DFT-HSE06 predicts that F on Si(111) at +1.2% strain has a surface ionization potential of 7.00 eV and an electron affinity χ_s of 5.95 eV.

r²SCAN predicts that mixed CH₃/Br-terminated Si(111) (CH₃:Br = 2:1) has a surface ionization potential of 4.71 eV and an electron affinity χ_s of 3.95 eV.

DFT-HSE06 gives +1.2%-strained Ge(111) with a mixed 2:1 P/Cl termination a surface ionization potential of 5.84 eV and an electron affinity χ_s of 5.44 eV.

r²SCAN predicts that Si(111) with mixed Br/Cl/NC termination (1/3 ML each) has a surface ionization potential of 6.74 eV and an electron affinity χ_s of 5.98 eV.

DFT-HSE06 gives ⅔ F + ⅓ H on diamond (111) at −1% strain a surface ionization potential of 7.24 eV and an electron affinity χ_s of 1.91 eV.